First-principles data

Si, Zn–Ge defect pair (Zn_{Si}–Ge_{Si}), charge -1, spin 1/2, about Cs symmetry, nucleus: Si with 3 Si at 2.33 to 2.36 Å and 1 Zn at 2.35 Å, 3.88 Å from the atom with the most spin, mean of 2 alike; r²SCAN on HSE06 geometries (remark: sensitive to the k-mesh; the isotropic part lacks core polarization); ²⁹Si isotropic hyperfine coupling constant -12.9 MHz; axial spin-dipolar term b of the ²⁹Si A-tensor (A∥ = a_iso + 2b) -3.96 MHz
4H-SiC (P63mc), Mg on Si's site next to a vacancy of Si, 4H polytype, charge +1, spin 3/2, on the quasi-cubic site of Si and the quasi-cubic site of Si, about C1 symmetry, nucleus: Si with 4 C at 1.84 to 1.89 Å, 1.84 Å from the atom with the most spin; r²SCAN on HSE06 geometries (remark: a state with opposed spins is lower; the ground state is unsure; the isotropic part lacks core polarization); ²⁹Si isotropic hyperfine coupling constant 12.0 MHz; axial spin-dipolar term b of the ²⁹Si A-tensor (A∥ = a_iso + 2b) 0.25 MHz